Computed values

amorphous In-Ga-Zn oxide (In:Ga:Zn = 3:1:1), O atom (neighbours Ga at 1.88 Å (which has 5 O), Zn at 1.98 Å (4 O), In at 2.22 Å (4 O), In at 2.49 Å (6 O); 3.49 Å from the defect) at an O vacancy (charge +1; the missing O was bonded to 4 In; nearest metals In at 2.2 Å, In at 2.2 Å, In at 2.3 Å, In at 2.3 Å and Ga at 3.8 Å); HSE06 on r2SCAN geometries (remark: not checked against measurements; a learned potential made the glass; it may ionize in a larger cell; this form is never the stable one in HSE06); A$_{iso}$(¹⁷O): -33.9 MHz; smallest-magnitude principal component of the oxygen-17 hyperfine interaction: -26.1 MHz; ¹⁷O HFC tensor principal value of intermediate magnitude: -26.3 MHz; ¹⁷O HFC tensor principal value of greatest magnitude: -49.2 MHz
the reaction Cu(hfac)(vtms)* + H* → Cu(vtms)* + Hhfac* on Al-terminated θ-CuAl2(001), Hhfac: hexafluoroacetylacetone (enol), hfac: hexafluoroacetylacetonate, vtms: vinyltrimethylsilane, SiC5H12; r2SCAN+rVV10//rev-vdW-DF2 (remark: the same calculation in rev-vdW-DF2 missed its lab check; only an estimate, as no saddle converged); E$_{a}$ relative to separately adsorbed reactants: 0.81 eV
InGaZnO$_{4}$ (IGZO) in P2/m, Zn vacancy, with its cations ordered, net spin 1 μB at charge -1 and 0 μB at charge -2; DFT-HSE06 (remark: one charge is never the lowest (negative U)); configuration-coordinate difference ΔQ between the q = -1 and q = -2 equilibrium geometries: 2.58 amu^½ Å; largest single-atom relaxation between charge states -1 and -2: 0.12 angstrom
gas-phase reaction B(SiMe3)Cl2 → BCl2 + SiMe3; CCSD(T)//PBE0-D3(BJ) (remark: not checked against measurements); bond dissociation enthalpy at 298 K: 372.3 kJ mol⁻¹
the gas-phase reaction cyclo[C(CHCH3)CHCHCHCH] → cyclo[C(CHCH2)CHCHCHCH] + H; CCSD(T)//PBE0-D3(BJ); Δ$_{r}$H(298 K): 336.2 kJ mol⁻¹
an isolated pair of neutral V and Cd atoms, lowest electronic state found, relative to the separate atoms; scalar-relativistic CCSD(T) (remark: not checked against measurements); interaction energy ΔE$_{int}$ at 0.7 Å: 577.9 eV; interaction energy ΔE$_{int}$ at 0.8 Å: 344.0 eV; interaction energy ΔE$_{int}$ at 0.9 Å: 215.4 eV; interaction energy ΔE$_{int}$ at 1 Å: 139.7 eV; interaction energy ΔE$_{int}$ at 1.1 Å: 92.69 eV; interaction energy ΔE$_{int}$ at 1.2 Å: 62.64 eV
Ru (ruthenium) in P6$_{3}$/mmc, substitutional Al dopant; DFT-r2SCAN; partial charge on aluminum from Bader analysis: 2.06 e; atomic magnetic moment of aluminum: 0.0 μ_B; relaxation volume ΔV$_{rel}$: 0.6 Å3; minimum Al-Ru distance: 2.66 angstrom
a-InGaZnO (In:Ga:Zn = 2:2:1), O atom (bonded to 1 Ga and 2 Zn at 1.82 to 1.94 Å), defect-free, quenched sample 8; r2SCAN with semicore states (remark: such values missed their lab check; a learned potential made the glass); electric quadrupole coupling constant C_Q of the O-17 nucleus: 4.65 MHz
monoclinic gallium oxide, oxygen divacancy, in its lowest form at each charge; DFT-r2SCAN (remark: not checked against measurements); minimum principal component of the elastic dipole tensor for q = 0 (positive = expansive): -20.0 eV; middle principal value of the elastic dipole tensor P$_{ij}$ at q = 0 (positive = expands the crystal): -2.8 eV; highest principal component of the elastic dipole tensor, P$_{max}$ (charge state 0, positive for expansion of the host): 1.1 eV
amorphous Ga-Zn oxide (Ga:Zn = 2:1), Ga atom (bonded to 5 O; to 4 O without the defect; 2.21 Å from the defect) at an O vacancy holding one H (charge -1; as H on metal; the missing O was bonded to 2 Ga and 1 Zn; nearest metals Ga at 1.4 Å, Zn at 1.5 Å, Ga at 2.1 Å, Zn at 3.1 Å and Ga at 3.3 Å); DFT-r2SCAN (remark: such values missed their lab check; a learned potential made the glass; metals trap two of the electrons, and in HSE06 such forms are almost never as stable as charge +1); C_Q(⁷¹Ga): -16.4 MHz; asymmetry parameter η of the electric field gradient tensor: 0.47
anatase TiO2, (100) film at +3% biaxial strain, space group Imma; G0W0@PBEsol on r2SCAN+rVV10 geometries (remark: not checked against measurements); theoretical energy band gap: 4.0 eV
Ga-doped monoclinic Hf$_{0.5}$Zr$_{0.5}$O$_{2}$ (P21/c) with Ga on 6.25% of cation sites and charge-compensating vacancies on 1.56% of O sites, clamped to the polar phase's (001) plane at +1% biaxial strain, in its own lowest orientation, one quasi-random Hf15Zr15Ga2O63 cell; HSE06 on r2SCAN+rVV10 geometries (remark: not checked against measurements); theoretical energy band gap (counting any defect levels): 5.3 eV
unmodified ($\bar{1}$11) face of monoclinic-phase ZrO$_{2}$, etch step CH3Cl(g) → CH3 (on 1 O) + Cl (on 1 Zr) (CH3Cl breaking its C-Cl bond), 1.33 nm² cell; r2SCAN+rVV10; zero-point energy correction to the activation barrier, relative to the adsorbed state: -0.03 eV; change in zero-point energy from the separated reactants to the transition state: 0.02 eV; zero-point vibrational energy correction to the adsorption energy before reaction: 0.05 eV; zero-point energy correction to the reaction energy, from separated reactants to product: 0.05 eV
the reaction SiH3I* → SiH2I* + H* on Si-terminated IrSi(011) (axes b < a < c); harmonic transition-state theory on RPBE//rev-vdW-DF2 (remark: the saddle has no imaginary mode on a rigid slab; it probably has a faster way to split; the saddle is mainly another motion than the bond's breaking); log10(k$_{rev}$/s⁻¹) at 300 °C, per site at unit coverages: -0.4; common logarithm of the reaction probability per molecule striking the surface from the gas at 300 °C: -5.4
Zr$_{2}$Si (dizirconium silicide) in I4/mcm, Si self-interstitial; DFT-PBEsol (remark: the same calculation in r2SCAN missed its lab check on diffusion in compounds; a lower path may exist); migration barrier in the basal plane: 1.40 eV; sum of defect formation energy and basal-plane migration barrier, stoichiometric crystal at 300 °C: 5.29 eV; basal-plane migration barrier relative to the lowest metastable state on the path: 1.40 eV
formation of F* and Si* from SiF* on a CoSi(100) slab whose termination exposes both Co and Si atoms; rev-vdW-DF2 (remark: this method missed its lab check); forward activation barrier from the adsorbed reactant: 0.72 eV
isolated Cu atom dissolved in a-SiO$_{2}$ (OH:Si = 1:6), charge +1, mean over cells; DFT-r2SCAN (remark: the glass is a bond-switching model); Bader charge of Cu at the highest-energy point of the migration path: 0.79 e; total magnetic moment at the transition state of migration: 0 μ_B; nearest-neighbor distance of Cu at the transition state of migration: 2.07 angstrom; strain energy of the glass at the transition state of migration: 0.71 eV
splitting of chemisorbed AlHBr into adsorbed AlBr and a hydrogen adatom on Al-terminated Al$_{3}$Ta(110); RPBE//rev-vdW-DF2 (remark: this method puts whole depositions too far uphill; the surface itself rearranges); reaction energy with each species adsorbed separately: 0.66 eV
ZnO(10$\bar{1}$0) (wurtzite, clean surface), C atom (in C9H24HfN3; bonded to 3 H and C; one of 3 alike) of the adsorbed product of the step Hf(NEtMe)4 → Hf(NEtMe)3* + NEtMe*, coverage 0.75 per nm²; r2SCAN+rVV10 (remark: the product may have lower forms); bond distance R(C–H): 1.09 angstrom; d_C-C: 1.52 angstrom; Δz above the uppermost heavy atom of the adsorbate-free surface: 4.0 angstrom
β-Si$_{3}$N$_{4}$(0001) (surface coverage per nm²: 6.0 Cl, 6.0 NH), butanethiol adsorbed, 1.50 nm² cell, gas at 10 Pa; transition-state theory on optB88-vdW//r2SCAN+rVV10 (remark: not checked against measurements); log10 of the equilibrium fractional coverage of the molecular (non-dissociated) precursor state at 250 °C, ignoring its reactions: -8.4
the reaction TiCp(NH)Cl* → TiCp(NH)* + Cl* on N/Ti-terminated TiN(100); r2SCAN+rVV10//rev-vdW-DF2 (remark: this method puts whole depositions too far uphill); reaction energy with each species adsorbed separately: 0.72 eV
Si(100)-(2×1) surface with one NH$_{2}$ and one H per dimer and all NH$_{2}$ groups aligned on one side of the row, full inhibitor layer of butanethiol (bound by BuSH + NH2* → C4H9S* + NH3), 1.18 nm² cell, 3.4 molecules per nm²; HSE06-D3(BJ)//r2SCAN+rVV10 (remark: r2SCAN+rVV10 missed its lab check on layers' densities and losses; this layer may not form); mean ΔE$_{r}$ per molecule: -0.71 eV; reaction energy of putting back the most weakly held molecule: -0.61 eV
hcp-Ti (21$\bar{3}$4) twin GB; r2SCAN + Landauer transport (remark: this method missed its lab check); specific resistance (resistance × area): 2.22 fΩ m²; average reflection probability R: 58.5 %; Landauer–Büttiker conductance per unit area: 0.2634 ×10¹⁵ S/m²
SiC in P63mc, slip by 1/3[2-1-10] on (0001), 4H polytype, in the shuffle set, under 3% tensile strain along the plane's normal, counting the work against that constant stress; DFT-r2SCAN (remark: not checked against measurements); unstable stacking-fault energy, also relaxed sideways: 3857 mJ/m²; u$_{max}$/u$_{slip}$ on the γ-line, relaxed both normal to the plane and sideways: 0.5
splitting of the germanium–hydrogen bond of GeH(SiH$_{3}$)F–H (a cluster mimicking SiGe) by the HF$_{2}$⁻ anion in water, 3 further explicit waters, etchant at 1 mol/L, associative path; ωB97M-V/SMD//B3LYP-D4 (remark: this method missed its lab check; the change with temperature is unreliable; ωB97M-V's barriers for Ge and SiGe are far above those from measured etch rates); overall free-energy barrier ΔG‡ (80 °C, largest climb from the reactants or any earlier minimum): 126.1 kJ mol⁻¹; log10 of the Eyring rate constant per bond (s⁻¹) at 80 °C and 1 M etchant: -5.8
the gas-phase reaction HfCpCl3 + SiH(NH2)3 → HfHCl3 + Si(NH2)3(cyclo[CHCHCHCHCH]), second reactant: a molecular model of a hydride on nitride; surface modeled: silicon nitride; r2SCAN-D4//ωB97X-D3(BJ) (remark: not checked against measurements; the saddle lies below the separated products; another of the model's groups binds in the highest saddle, which may lie too low); activation enthalpy at 298 K relative to the separated reactants on the singlet surface: 114.2 kJ mol⁻¹
gas-phase dissociation ZnMeBr → ZnMe + Br; r2SCAN-D4//ωB97X-D3(BJ) (remark: not checked against measurements); BDE at 0 K: 4.13 eV
single gas-phase pair of neutral Ar and La atoms, lowest electronic state found, head-on collision, by centre-of-mass energy; scalar-relativistic MP2 (remark: not checked against measurements); minimum approach distance at an energy of 3000 eV: 0.4099 angstrom
monoclinic Hf$_{0.5}$Zr$_{0.5}$O$_{2}$, space group P21/c, with Ti substituted on 6.25% of the cation sublattice, clamped to the polar phase's (001) plane at +3% biaxial strain, in its own lowest orientation, one quasi-random Hf15Zr15Ti2O64 cell; DFT (LDA) (remark: not checked against measurements); energy above the polar Pca2_1 film: -110.1 meV per formula unit
amorphous indium-zinc oxide (5:1 In:Zn), In atom (bonded to 6 O; to 5 O without the defect; 2.64 Å from the defect) at interstitial H (charge -1; as a hydroxyl; nearest metals Zn at 2.5 Å, In at 2.6 Å, In at 2.8 Å, In at 2.9 Å and In at 2.9 Å); DFT-r2SCAN (remark: such values missed their lab check, which had only other elements; a learned potential made the glass; it may ionize in a larger cell; metals trap two of the electrons, and in HSE06 such forms are almost never as stable as charge +1; includes a lasting rearrangement of the glass); ¹¹⁵In NMR quadrupolar coupling parameter C_Q: 136 MHz; asymmetry parameter η of the electric field gradient tensor: 0.41
Al$_{7}$BN$_{8}$ in Cm, As dopant on an Al site, an ordered alloy, on the 4b site with 4 N neighbours at a mean 1.90 Å; DFT-r2SCAN; shortest As–N separation, defect charge +2: 1.74 angstrom; arsenic displacement from the lattice site in the +2 charge state: 0.11 angstrom; shortest As–N separation, defect charge 0: 1.92 angstrom; arsenic displacement from the lattice site in the 0 charge state: 0.30 angstrom; shortest As–N separation, defect charge -2: 2.04 angstrom; arsenic displacement from the lattice site in the -2 charge state: 0.52 angstrom
amorphous In-Ga-Zn oxide (In:Ga:Zn = 5:1:3), Zn atom (with a share of the trapped electrons; neighbours O at 2.03, 2.03 and 2.07 Å; nearest metal In at 2.62 Å; 2.39 Å from the defect) at interstitial H (charge -1; as a hydroxyl; nearest metals Zn at 2.4 Å, In at 2.6 Å, Zn at 2.6 Å, In at 2.7 Å and Zn at 2.9 Å); DFT-r2SCAN (remark: not checked against measurements; a learned potential made the glass; it may ionize in a larger cell; metals trap two of the electrons, and in HSE06 such forms are almost never as stable as charge +1; includes a lasting rearrangement of the glass; without the cell's charged background, about 0.2 eV higher per unit of positive charge; with the core hole its sign may differ); initial-state Zn 1s core-level shift (CLS) from the mean Zn binding energy in the defect-free film: 0.72 eV; change in the atom's initial-state Zn 1s binding energy on introducing the defect: 0.74 eV